Compound; Symmetry; System; Method; Remark; Result
inverse Heusler Fe2CoGe; -; Be substitutional on Co, 1 of 8 replaced; PBEsol; doubtful; net spin moment of the cell 38.75 μB
La3GaO6; Cmc21; H substituting for O (site 1 of 4), 1 in 24; r2SCAN+rVV10; -; "net spin moment of the cell 1 μB; largest spin moment on one atom 0.082 μB"
KMoPO5Cl; P4/nmm; Se substitutional on P, 1 of 4 replaced; mBEEF; -; "net spin moment of the cell 3 μB; largest spin moment on one atom 0.911 μB"
Ruddlesden-Popper Sr2TiO4; I4/mmm; Ta substituting for Ti, 1 in 9; LDA; doubtful; "net spin moment of the cell 0.107 μB; largest spin moment on one atom 0.011 μB"
nickel germanate; I41/amd; Fe substitutional on Ni, 1 of 8 replaced; r2SCAN; -; "net spin moment of the cell 18 μB; largest spin moment on one atom 3.646 μB"
calcium orthostannate; Pbam; W substitutional on Sn, 1 of 4 replaced; LDA+U; -; "net spin moment of the cell 0.051 μB; largest spin moment on one atom 0.044 μB"
bismuth orthoborate; P21/c; Hf substitutional on Bi, 1 of 8 replaced; r2SCAN+D3(BJ)-ATM; -; "net spin moment of the cell 1 μB; largest spin moment on one atom 0.210 μB"
MoMn2Ga; P4/mmm; W substitutional on Mo, 25% W substitution; LDA; doubtful; net spin moment of the cell 0.005 μB
Li4OsH6; R-3c; Rh substitutional on Os, 1 of 4 replaced; r2SCAN+rVV10; doubtful; "net spin moment of the cell 0.407 μB; largest spin moment on one atom 0.123 μB"
Zn2Si2P3As; C2; Ge substitutional on As, 1 of 4 replaced; PBEsol; doubtful; "net spin moment of the cell 0.222 μB; largest spin moment on one atom 0.028 μB"
AgCu2PSe4; I-42m; Co substitutional on Cu, 1 of 8 replaced; LDA; -; "net spin moment of the cell 2.074 μB; largest spin moment on one atom 1.687 μB"
chalcopyrite ZGP; I-42d; Ir substitutional on Zn, 1 of 8 replaced; HSE06; doubtful; net spin moment of the cell 0.999 μB
thortveitite-type scandium pyrogermanate; -; Pb substitutional on Sc, 12.5% Pb substitution; r2SCAN; -; "net spin moment of the cell 1 μB; largest spin moment on one atom 0.196 μB"
GaAl4P2Sb3; Imm2; neutral Sb vacancy defect (next to 4 Al), 30-atom supercell; r2SCAN; -; "net spin moment of the cell 1 μB; largest spin moment on one atom 0.203 μB"
Pb8SSe6Te; Cmmm; Sb substitutional on Se (site 2 of 2), 1 of 12 replaced; PBEsol; doubtful; "net spin moment of the cell 0.229 μB; largest spin moment on one atom 0.057 μB"
NaHClBr; Cm; S substitutional on Br, 1 of 9 replaced; PBEsol+SOC; -; "net spin moment of the cell 0.999 μB; largest spin moment on one atom 0.436 μB; largest orbital moment on one atom, in size 0.001 μB"